Crystal	Symmetry	Theory	Result
Y8AsP3Se4	R-3m	r²SCAN	mean Bader charge (Y) 1.78 e; mean Bader charge (As) -1.97 e; mean Bader charge (P) -2.07 e; mean Bader charge (Se) -1.52 e
Zr2RuGa8	P4/mmm	r²SCAN	electrons per atom (filled shells, Ga 4p) 2.0; band centre from the Fermi level (filled shells, Ga 4p) -4.07 eV